- ScZr₂Bi [No. 63]: DFT (r2SCAN) lattice constant a 4.312 Å, lattice constant b 20.96 Å, lattice constant c 4.318 Å, density 7.427 g/cm³, mean distance to the nearest neighbour 3.013 Å, shortest distance between two atoms 2.975 Å
- BaLaAuTe₃ [No. 11], V_Ba⁰ defect, 24-site supercell, all Δμ = 0 relative to the elemental phases: DFT (r2SCAN) (remark: doubtful: it includes the strain energy of another functional's geometry) formation energy 5.18 eV
- CoPt₇ [No. 225], Ir_Co defect, on 1 of 4 sublattice sites: DFT (r2SCAN) (remark: doubtful) substitution energy 1.51 eV
- (112̄0) SrYZn₂Ga₂ surface [No. 164], 4.4-Å-thick slab: HISS (remark: doubtful) work function 3.46 eV
- Hf₄ZnN₃ [No. 194], Cd_Zn defect, on 1 of 6 sublattice sites: BEEF-vdW density of states within about 0.4 eV of the Fermi level 0.348 states/eV per atom
- MnAuSb [No. 216]: PBEsol+DMFT largest lasting moment of a d shell in the paramagnet 4.007 μB, largest instantaneous moment of a d shell 4.071 μB
- Ta₂Nb₃C₄ [No. 12], Ta_Nb⁰ defect (6-fold site), 27-site supercell, all Δμ = 0 relative to the elemental phases: DFT (r2SCAN) formation energy -0.04 eV
- ordered AlAs₀.₂₅Sb₀.₇₅ [No. 121], As_Al⁰ defect (site 2 of 2), supercell of 32 atoms: hybrid DFT (HSE06) calculated widest gap near the Fermi level 0.472 eV, calculated gap between filled and empty levels 0.472 eV